Calculated properties

Calculations on ZrCu2Zn in No. 225 (DFT-r2SCAN optimised crystal structure) with LAK yield a Fermi velocity averaged over the Fermi surface of 6.18 ×10⁵ m/s.
With B2GP-PLYP-D3(BJ)//ωB97X-D3(BJ), we obtain for TiCl(NH3)(g) dissociating to TiCl(g) and NH3(g) (remark: not checked against measurements; a ground state's spin is unsure) a bond dissociation energy (BDE) at 0 K of 1.09 eV.
With HSE06 on r2SCAN geometries, we obtain for a Zn atom (bonded to 4 O; 3.04 Å from the defect) at an O vacancy (charge +2; the missing O was bonded to 1 Ga and 2 Zn; nearest metals Ga at 1.9 Å, Zn at 2.9 Å, Ga at 2.9 Å, Zn at 3.0 Å and Zn at 3.1 Å) in amorphous ternary oxide containing gallium and zinc in a mole ratio of 2 to 1 (remark: such values missed their lab check; a learned potential made the glass) a ⁶⁷Zn quadrupole coupling constant (C_Q) of 25.9 MHz.
Calculations on the gas-phase dissociative ionization e⁻ + SiCl2(NMe3) → SiCl(NMe3) + Cl⁺ + 2 e⁻ with r2SCAN-D4//ωB97X-D3(BJ) (remark: not checked against measurements) yield a 0 K thermochemical limit for the reaction of 17.40 eV.
With rev-vdW-DF2 on r2SCAN+rVV10 geometries, we obtain for an Sr atom adsorbed on free-standing graphene containing a divacancy with 4 O-for-C substitutions around its edge (remark: not checked against measurements; the highest hop lies on one face, not in the crossing) a cross-layer diffusion barrier starting at the landing site of 1.49 eV.
With PBEsol, we obtain for SrHfO3 (perovskite, 8 f.u.) with 1 Y-for-Hf and 1 Ta-for-Hf substitutions (minimum-energy configuration among those sampled, fully optimized, P-1 symmetry, a ≤ b ≤ c in pseudocubic notation) (remark: the same calculation in r2SCAN+rVV10 missed its lab check) a frequency of the soft mode polarized along a of 122 1/cm, a soft TO mode frequency for E ∥ b of 134 1/cm, a frequency of the c-polarised soft phonon of 205 1/cm, a fraction of the a-axis ionic permittivity due to the soft mode of 0.14, a b-axis soft-mode contribution normalized to the b-axis ionic dielectric constant of 0.10 and a soft-mode fraction of the ionic dielectric tensor component ε_ion,cc of 0.10.
With r2SCAN + Boltzmann transport with a constant mean free path, we obtain for AuBe5-type LuCu5 (DFT-r2SCAN optimised crystal structure) (remark: this method missed its lab check; the bands' parts of the mean Hall coefficient nearly cancel, so unequal scattering could change even its sign) an initial slope dρ_H/dB of the ordinary Hall resistivity at 295 K (negative if electron-like) of 0.729 ×10⁻¹⁰ m³/C.
Calculations on the reaction Ni(CH2CHCH2)(Cp)* → Ni(CH2CHCH)(Cp)* + H* on Ni(111) with optB88-vdW//rev-vdW-DF2 (remark: the same calculation in rev-vdW-DF2 missed its lab check; the barrier may be too low, as DFT didn't follow the whole path) yield a forward activation barrier from the adsorbed reactant of 0.55 eV and an apparent activation energy relative to the gas-phase reactant of -0.48 eV.
Calculations on interstitial B in Pt in Fm-3m (most stable site, B next to 6 Pt) with r²SCAN (remark: run without spin, though r2SCAN would give the crystal moments) yield a B Bader charge of 0.65 e and a boron atomic volume V from Bader partitioning of 4.5 Å³.
Calculations on Ge in place of one Si atom 1.6 Å below the Ni/Si-terminated NiSi(010) surface (axes b < a < c) with BEEF-vdW on rescaled rev-vdW-DF2 geometries (remark: the same calculation in rev-vdW-DF2 missed its lab check on pure metals) yield an energy to replace one silicon atom with germanium using the elemental solids as reservoirs of 0.59 eV and a segregation energy E_seg with respect to the same type of site at a depth of 5.0 Å (negative if this site is favoured) of 0.06 eV.
With PBEsol, we obtain for Lu-doped layered hexagonal Al0.67Sc0.33N (12.5% of cation sites, layers held flat) (unstressed, disorder represented by a single Al26Sc16Lu6N48 quasirandom cell) (remark: not checked against measurements) a unit-cell dimension a of 3.501 Å and a c-axis lattice parameter of 4.374 Å.
Calculations on the Σ7 (111) twist grain boundary in rock-salt MgO with PBEsol (remark: not checked against measurements) yield a GB energy of 1.387 J/m2.
With PBEsol, we obtain for dysprosium-doped ZrO2, monoclinic P21/c polymorph, 18.8% cation-site substitution, 4.69% of O sites vacant as compensation (unstressed, disorder represented by a single Zr26Dy6O61 quasirandom cell) (remark: not checked against measurements) a smallest of the three pseudocubic lattice parameters of 5.201 Å, an intermediate pseudocubic lattice parameter of 5.230 Å and a maximum pseudocubic lattice parameter of 5.336 Å.
Calculations on an O vacancy in an a-HfO2 stack contacted on both sides by Ti3AlC(001) electrodes (distance to the outermost electrode plane 7.4 Å, interface 2, in am-HfO2, coordination 3 Hf, sheet density 7.2×10¹³ cm⁻²) with HSE06 (remark: one site in one model; includes a false magnetism of the electrode; not checked against measurements) yield a defect formation energy at the electrode Fermi level, referenced to O2 molecules of 6.11 eV, a gettering energy of this site's O into interior interstitial sites of the electrode (negative = favorable) of 1.88 eV, a reaction energy for O scavenging from this site by an existing C vacancy in the electrode (negative = exothermic) of 0.53 eV and an energy to move O from this site to the nearer interface (negative if favorable) of 0.82 eV.
With rev-vdW-DF2, we obtain for AlF2 on Al-terminated Al3Ti(110) a Bader charge on the adsorbate (net) of -0.67 e, a work function change upon adsorption at one adsorbate per 1.4 nm² of 0.41 eV and a highest harmonic vibrational frequency of the adsorbate of 783 1/cm.
Calculations on the reaction HfCl4 → HfCl3* + Cl* (opening one of the surface's Si-Si bonds) on Si(100)-(2×1), with one Cl on each dimer atom (1.18 nm² cell, gas at 10 Pa) with transition-state theory on rev-vdW-DF2//r2SCAN+rVV10 (remark: this method missed its lab check on sticking probabilities; a higher saddle may lie on the way; a lower path may exist; the saddle covers only part of the step; with estimated vibrations) yield a common logarithm of the forward reaction rate coefficient (per second, from the adsorbed state) at 250 °C of -10.3.
With LDA, we obtain for bilayer α-In2Se3 with AbBcA BaCcB stacking (tetrahedral sides facing away from each other) (layers pressed together at 2 GPa, registry given from bottom to top, anions as capital letters) (remark: not checked against measurements; a layer's own planes slip at some shifts, so it may keep its form only by symmetry) a perpendicular distance between facing atomic planes of neighbouring layers of 2.552 Å, an electrostatic potential of the top vacuum region relative to the bottom one of 59.8 mV, an interlayer shear phonon frequency with the layers treated as rigid of 19.0 1/cm, a rigid-layer breathing mode frequency of 33.4 1/cm and an atom-averaged electrostatic potential of the upper layer minus that of the lower layer of 60.5 mV.
With r²SCAN, we obtain for N_O in amorphous In-Ga-Zn-O (In:Ga:Zn = 2:2:1) (in place of an O atom that was bonded to four In atoms at 2.10, 2.11, 2.16 and 2.65 Å) (remark: a learned potential made the glass; not checked against measurements, and a related check on crystals missed; one site in one model) a (1+/1−) CTL above the VBM of 0.37 eV.
With rev-vdW-DF2, we obtain for substitutional Ni at a lattice site 1.9 Å below the ferromagnetic Co(0001) surface a height h of Ni above the top atoms of the bare surface of -1.96 Å, a Ni displacement from the ideal lattice site of 0.02 Å, a minimum Ni–Co interatomic distance of 2.43 Å, a q_Bader(Ni) of -0.11 e, a change in the slab's magnetic moment of -0.8 μB and a max. host atom displacement of 0.01 Å.
Calculations on Ge at the Al position in alpha-aluminum(III) oxide in No. 167 (charge 0, spin 1/2, about C3 symmetry, nucleus: Al with 6 O at 1.84 to 1.98 Å, 2.85 Å from the atom with the most spin, mean of 3 alike) with r2SCAN on HSE06 geometries (remark: this charge is never the stable one; the isotropic part lacks core polarization) yield a ²⁷Al isotropic hyperfine coupling constant of -4.25 MHz and a ²⁷Al anisotropic hyperfine constant b (A∥ = a + 2b) of 0.45 MHz.
With PBEsol ΔSCF on r2SCAN+rVV10 geometries, we obtain for an O atom (in Cl3H2MoO2; bonded to H and Mo; donating an H bond to O; one of 2 alike) of the adsorbed product of the step O-MoOCl3* + H2O → O-MoCl3(OH)2* (earlier: MoOCl4 binds at O-H and loses Cl as HCl) on α-cristobalite SiO2(101) with 4.9 single silanols per nm² (coverage 0.61 per nm²) (remark: its lab check passed, but had no case like this; the product may have lower forms) an O 1s binding energy (referenced to the vacuum level of the adsorbate-free surface, calibrated to one measured line) of 537.84 eV and an O 1s binding energy shift relative to the substrate peak of -0.10 eV.
Calculations on the reaction N-H* + Ru(tmm)(CO)3 → N-Ru(CO)3(tmm·H)* (Ru(tmm)(CO)3 = tricarbonyl(trimethylenemethane)ruthenium) at a full inhibitor layer of 2,2,6,6-tetramethyl-3,5-heptanedione (enol) (bound by Hthd + NH2* → C11H19O2* + NH3; 1.7 per nm²), less one molecule per cell, on amorphous Si3N4 with surface densities of 4.3 NH2 and 4.3 NH per nm² (cell footprint 1.16 nm², gas pressure set to 10 Pa) with transition-state theory on r2SCAN+rVV10 (remark: not checked against measurements; from a constrained structure, not a true saddle; its edge-sharing tetrahedra may be unusually reactive; one patch of a glass that a learned potential made; the reference layer relaxed to a lower form; the slab has a lower form; the true top may be higher; with estimated vibrations) yield an Arrhenius activation energy for reaction from the adsorbed state (250 °C) of 1.14 eV, a log10 of the forward prefactor in s⁻¹ at 250 °C, with the adsorbed state as the initial state of 13.2, a common logarithm of the forward reaction rate coefficient (per second, from the adsorbed state) at 250 °C of 2.2, a log10 of the back-reaction rate constant in s⁻¹ at 250 °C of 7.6 and a log10 of the forward rate per site in s⁻¹ at 250 °C, ignoring the reverse reaction of -4.8.
With r2SCAN-D4/SMD//B3LYP-D4, we obtain for the aqueous cleavage of the Si-Si bond of Si(SiH3)(SnH3)(OH)-SiH3 (a cluster model of SiGeSn) by OH⁻ (3 further explicit waters, etchant at 1 mol/L, associative path) (remark: this method missed its lab check) a Gibbs free energy barrier at 25 °C (largest rise from the reactants or any preceding minimum) of 52.8 kJ/mol and a log10 of the pseudo-first-order Eyring rate constant per bond in s⁻¹ at 25 °C and 1 mol/L etchant of 3.5.
With DD-RSH-CAM, we obtain for Mg at the Li position in ferroelectric lithium metatantalate a shortest Mg–O bond length, q = +1 of 2.04 Å, a Mg displacement from the ideal lattice site, charge state +1 of 0.09 Å, a shortest Mg–O bond length, q = 0 of 2.01 Å and a Mg displacement from the ideal lattice site, charge state 0 of 0.09 Å.